DFT results

[PBE+U] Li14Co2O9 [P-3, No. 147]: max. atomic spin moment ms = 2.590 μ_B
[DFT (PBE)] AuCuV2Te4 [P-6m2, No. 187]: E_f = -0.07 eV/atom
[r2SCAN meta-GGA] W4Mo2Ir3Ag3 [Pm], -3% biaxial strain in the (001) plane: longest Ag bond length in the first coordination shell = 2.938 Å, strain perpendicular to the (001) plane = 3.296 %
[r2SCAN meta-GGA] TiSn2O6 [C2, No. 5]: E_f = -2.28 eV/atom
[r2SCAN meta-GGA] Sn2SiGe3 [Cm]: V/N = 26.1 Å^3/atom
[DFT (PBEsol)] FeCoNi [P3m1, No. 156]: unit-cell parameter a = 2.457 Å, c-axis lattice parameter = 6.097 Å, ρ = 9.036 g/cm3, nearest-neighbor distance averaged over all atoms = 2.457 Å, shortest Ni–neighbor distance in the first coordination shell = 2.457 Å, longest Ni bond length in the first coordination shell = 2.478 Å
[DFT (PBEsol)] RuGa2 [Fddd]: V/N = 13.9 Å^3/atom
[DFT (PBEsol)] Au3Al2GaTe6 [Cm, No. 8]: V/N = 30.2 Å^3/atom